{"compound": "amorphous In-Ga oxide (In:Ga = 2:1)", "system": "In atom (bonded to 6 O; 3.87 Å from the defect) at an O vacancy holding one H (charge +1; as H on metal; the missing O was bonded to 1 In and 2 Ga; nearest metals Ga at 1.9 Å, Ga at 2.5 Å, In at 2.6 Å, In at 2.9 Å and Ga at 3.6 Å)", "method": "r²SCAN", "remark": "not checked against measurements; a learned potential made the glass; without the cell's charged background, about 0.2 eV higher per unit of positive charge; with the core hole its sign may differ", "initial-state In 1s binding-energy shift (relative to its element's mean in the defect-free film) [eV]": -0.26, "initial-state In 1s binding-energy shift (relative to the same atom without the defect) [eV]": -0.15}
{"compound": "amorphous In-Ga-Zn-O (In:Ga:Zn = 5:1:6)", "system": "In atom (bonded to 6 O; 3.68 Å from the defect) at an O vacancy holding one H (charge +1; as H on metal; the missing O was bonded to 1 In and 2 Zn; nearest metals Zn at 1.9 Å, Zn at 2.0 Å, In at 2.3 Å, Zn at 2.8 Å and Zn at 3.1 Å)", "method": "r²SCAN", "remark": "not checked against measurements; a learned potential made the glass; includes a lasting rearrangement of the glass; without the cell's charged background, about 0.2 eV higher per unit of positive charge; with the core hole its sign may differ", "initial-state In 1s binding-energy shift (relative to its element's mean in the defect-free film) [eV]": -0.19, "initial-state In 1s binding-energy shift (relative to the same atom without the defect) [eV]": -0.07}
{"compound": "amorphous In-Ga-Zn-O (In:Ga:Zn = 2:3:1)", "system": "In atom (bonded to 6 O; 3.63 Å from the defect) at an O vacancy (charge +2; the missing O was bonded to 2 In and 1 Ga; nearest metals In at 2.1 Å, In at 2.4 Å, Ga at 2.8 Å, Ga at 3.1 Å and Zn at 3.3 Å)", "method": "r²SCAN", "remark": "not checked against measurements; a learned potential made the glass; includes a lasting rearrangement of the glass; without the cell's charged background, about 0.2 eV higher per unit of positive charge; with the core hole its sign may differ", "initial-state In 1s binding-energy shift (relative to its element's mean in the defect-free film) [eV]": 0.32, "initial-state In 1s binding-energy shift (relative to the same atom without the defect) [eV]": -0.15}
{"compound": "In-Zn-O in the amorphous phase (In:Zn at. ratio 1:1)", "system": "In atom (with a share of the trapped electrons; neighbours O at 2.11, 2.11 and 2.18 Å; nearest metal Zn at 2.90 Å; 1.37 Å from the defect) at an O vacancy (charge 0; the missing O was bonded to 2 In and 2 Zn; nearest metals In at 1.4 Å, Zn at 1.7 Å, In at 2.6 Å, Zn at 2.7 Å and Zn at 3.0 Å)", "method": "r²SCAN", "remark": "not checked against measurements; a learned potential made the glass; it may ionize in a larger cell; with the core hole its sign may differ", "initial-state In 1s binding-energy shift (relative to its element's mean in the defect-free film) [eV]": 0.41, "initial-state In 1s binding-energy shift (relative to the same atom without the defect) [eV]": 0.34}
{"compound": "In-Zn-O in the amorphous phase (In:Zn at. ratio 5:1)", "system": "In atom (bonded to 5 O; 3.44 Å from the defect) at an O vacancy (charge +2; the missing O was bonded to 3 In; nearest metals In at 2.5 Å, In at 2.6 Å, In at 2.6 Å, In at 3.4 Å and In at 3.4 Å)", "method": "r²SCAN", "remark": "not checked against measurements; a learned potential made the glass; without the cell's charged background, about 0.2 eV higher per unit of positive charge; with the core hole its sign may differ", "initial-state In 1s binding-energy shift (relative to its element's mean in the defect-free film) [eV]": 0.01, "initial-state In 1s binding-energy shift (relative to the same atom without the defect) [eV]": 0.12}
{"compound": "amorphous In-Ga-Zn oxide (In:Ga:Zn = 2:1:2)", "system": "In atom (bonded to 5 O; 3.21 Å from the defect) at interstitial H (charge +1; as a hydroxyl; nearest metals Zn at 2.5 Å, In at 2.6 Å, In at 2.7 Å, Zn at 2.9 Å and In at 3.1 Å)", "method": "r²SCAN", "remark": "not checked against measurements; a learned potential made the glass; without the cell's charged background, about 0.2 eV higher per unit of positive charge; with the core hole its sign may differ", "initial-state In 1s binding-energy shift (relative to its element's mean in the defect-free film) [eV]": -0.19, "initial-state In 1s binding-energy shift (relative to the same atom without the defect) [eV]": -0.01}
{"compound": "amorphous In-Ga-Zn-O (In:Ga:Zn = 4:1:1)", "system": "In atom (bonded to 6 O; to 5 O without the defect; 2.56 Å from the defect) at interstitial H (charge +1; as a hydroxyl; nearest metals Zn at 2.4 Å, Zn at 2.5 Å, In at 2.6 Å, Ga at 2.6 Å and Ga at 2.8 Å)", "method": "r²SCAN", "remark": "not checked against measurements; a learned potential made the glass; without the cell's charged background, about 0.2 eV higher per unit of positive charge; with the core hole its sign may differ", "initial-state In 1s binding-energy shift (relative to its element's mean in the defect-free film) [eV]": 0.06, "initial-state In 1s binding-energy shift (relative to the same atom without the defect) [eV]": 0.46}
{"compound": "amorphous In-Ga-Zn-O (In:Ga:Zn = 3:2:1)", "system": "In atom (bonded to 5 O; 3.03 Å from the defect) at interstitial H (charge -1; as a hydroxyl; nearest metals In at 2.5 Å, In at 2.6 Å, Ga at 2.6 Å, In at 2.6 Å and In at 2.8 Å)", "method": "r²SCAN", "remark": "not checked against measurements; a learned potential made the glass; it may ionize in a larger cell; metals trap two of the electrons, and in HSE06 such forms are almost never as stable as charge +1; without the cell's charged background, about 0.2 eV higher per unit of positive charge; with the core hole its sign may differ", "initial-state In 1s binding-energy shift (relative to its element's mean in the defect-free film) [eV]": 0.01, "initial-state In 1s binding-energy shift (relative to the same atom without the defect) [eV]": 0.06}